- rutile GeO2 (P42/mnm), N on O's site next to N on O's site, charge -1, spin 1/2, about C1 symmetry, nucleus: Ge with 5 O at 1.89 to 1.90 Å and 1 N at 1.92 Å, 1.92 Å from the atom with the most spin: DD-PBE0 on HSE06 geometries germanium-73 quadrupole coupling constant (QCC) -16.9 MHz, N↑ − N↓ in the atom's Voronoi cell -0.005 electrons